DFT results

* Ni5AlSe2 (I4/mmm), sheet, 3 layers: rVV10 WF 4.90 eV
* La6AlSb2, (10-10) film, about 7 Å thick (on the ordered crystal's own axes): BLYP WF 1.76 eV
* La5Ir2(001) slab (C2/c, #15), 10.9 Å film: DFT-PBEsol WF 3.05 eV
* Ta11W(010) slab (Cmmm, #65), 13.9 Å film: DFT (r2SCAN) WF 4.82 eV